Simulation summary

With RPBE//rev-vdW-DF2, we obtain for cyclo[C(CHCH2)CHCHCHCH]* + O* → cyclo[C(CHCH)CHCHCHCH]* + OH* on Ir(211) an activation barrier from reactants adsorbed at infinite separation of 1.86 eV.